PBEsol run on Ti4Ag3AuGa8 (space group I4/mmm) finished: mass per unit volume = 8.461 g/cm3, ⟨dNN⟩ = 2.772 angstrom, cell parameter a = 8.102 angstrom, c-axis lattice parameter = 7.592 angstrom, Ga-site bond length averaged over the 12 nearest neighbours = 2.805 angstrom
PBEsol run on YAsSb (space group P4/nmm) finished: mass per unit volume = 6.574 g/cm3, ⟨dNN⟩ = 2.876 angstrom, cell parameter a = 4.184 angstrom, c-axis lattice parameter = 8.241 angstrom, Y-site bond length averaged over the 9 nearest neighbours = 3.120 angstrom